* o-HfO₂ (Pca2₁, No. 29), complex formed by a Mg substitutional on Hf and a La substitutional on Hf, charge 0, spin 1/2, about C1 symmetry, nucleus: Hf with 7 O at 2.05 to 2.22 Å, 2.17 Å from the atom with the most spin: HSE06 (remark: the electron may be partly the host's own; the isotropic part lacks core polarization) hafnium-177 hyperfine interaction tensor eigenvalue closest to zero -15.8 MHz, intermediate-magnitude principal value of the ¹⁷⁷Hf hyperfine tensor -17.1 MHz, principal component of A(¹⁷⁷Hf) with the largest absolute value -17.4 MHz